DFT results

r2SCAN+rVV10 gives EuRbPS₄ (P2₁/m) a magnetization of 0.45 T.
DFT (r2SCAN) gives HgZrTeO6 (P-31c) an average partial charge on mercury by Bader partitioning of 1.24 e, an average partial charge on zirconium by Bader partitioning of 2.69 e, an average partial charge on tellurium by Bader partitioning of 3.42 e and an average partial charge on oxygen by Bader partitioning of -1.23 e.
DFT (r2SCAN) gives HfK₂TeO₆ (Fm-3m) an E_form of -2.29 eV atom⁻¹.
DFT (r2SCAN) gives Rh₄BaGe₆ (I-42m) a V_zz(Ba) of 13.0 ×10²¹ V/m², a Ba quadrupolar asymmetry parameter η_Q of 0.00, a Ba quadrupolar coupling constant C_Q (absolute value) of 74.4 MHz, a highest pure quadrupole resonance frequency of barium of 37.2 MHz, a V_zz(Rh) of 6.01 ×10²¹ V/m² and a Rh quadrupolar asymmetry parameter η_Q of 0.50.
In experiments on RuSbTe (P21/c), the band gap is 0.5 eV. hybrid DFT (HSE06) gives RuSbTe (Pmn21) a calculated band gap E_g of 0.00 eV.
DFT (r2SCAN) gives Fe₂PuSi₂ (C2/m) a V_zz(Fe) of -1.37 ×10²¹ V/m², a Fe quadrupolar asymmetry parameter η_Q of 0.47, a V_zz(Si) of 2.27 ×10²¹ V/m² and a Si quadrupolar asymmetry parameter η_Q of 0.24.
DFT (r2SCAN) gives Sn₂Mg (Fddd) a ρλ along the worst axis of 13.2 ×10⁻¹⁶ Ω m².
DFT (r2SCAN) gives Mg2HfTaN4 (P2/m) an absorption cross section per particle volume (C_abs/V) for a small sphere immersed in water, 400 to 700 nm of 1.8 μm²/μm³ and an absorption cross section per particle volume (C_abs/V) for a small sphere immersed in water, 700 to 1350 nm of 26 μm²/μm³.
DFT (r2SCAN) predicts that Ca8Al (I4/mmm) has an ε_2 at 0.5 eV excluding the intraband (Drude) term of 96, an ε_2 at 0.75 eV excluding the intraband (Drude) term of 44, an ε_2 at 1 eV excluding the intraband (Drude) term of 25, an ε_2 at 1.25 eV excluding the intraband (Drude) term of 18, an ε_2 at 1.5 eV excluding the intraband (Drude) term of 15 and an ε_2 at 2 eV excluding the intraband (Drude) term of 6.1.
r2SCAN+rVV10 gives vacancy-ordered double perovskite potassium hexachlorotitanate an avg. Bader vol. (K) of 21.2 Å^3, an avg. Bader vol. (Ti) of 8.1 Å^3 and an avg. Bader vol. (Cl) of 29.4 Å^3.
r2SCAN+U gives Ti₅Cr₂O₁₃ (P-1) a stiffness matrix element C11 of 319 GPa, a stiffness matrix element C12 of 135 GPa, a stiffness matrix element C13 of 140 GPa, a stiffness matrix element C22 of 386 GPa, a stiffness matrix element C23 of 127 GPa and a stiffness matrix element C33 of 389 GPa.
r2SCAN+U gives CsSrVF6 (Imma) an E_form of -3.55 eV atom⁻¹.
DFT (r2SCAN) gives Al₂Cu₉La (I4₁/amd) an unscreened Drude ħω_p of 4.30 eV, a lowest bare plasma energy over all polarisations of 4.24 eV, an energy of the lowest-lying plasmon of 12.60 eV, a quasi-static Q_LSPR (−ε_1/ε_2) at 633 nm of 1.2, a solar absorptance at zero transmittance of 26 % and a T_vis of a 10 nm film of 37 %.
DFT (r2SCAN) predicts that gadolinium monosulfide (Fm-3m) has a Gd–S nearest-neighbor distance of 2.79 Å.
r2SCAN+rVV10 gives C₄H₄CdN₄O₆ (P2₁/c) an energy above hull (E_hull) of 601 meV/atom, a cohesive energy (E_coh) of 4.38 eV atom⁻¹ and a ρ of 2.56 g cm⁻³.
hybrid DFT (HSE06) predicts that cesium silver bismuth iodide (Fm-3m) has a calculated band gap E_g of 1.38 eV.